According to r2SCAN+U and HSE06, MnTi$_{3}$V$_{2}$(PO$_{4}$)$_{6}$ (space group No. 146) has a maximum TSM electromechanical coupling k² of 0.9 %, a maximum effective transverse piezoelectric coefficient e$_{31}$,f of 0.14 C/m2 and a maximum energy harvesting figure of merit of 0.22 GPa. According to r²SCAN, TaMnCoGa (space group No. 216) has a maximum TSM electromechanical coupling k² of 0.4 %, a maximum effective transverse piezoelectric coefficient e$_{31}$,f of 0.53 C/m2 and a maximum energy harvesting figure of merit of 0.56 GPa.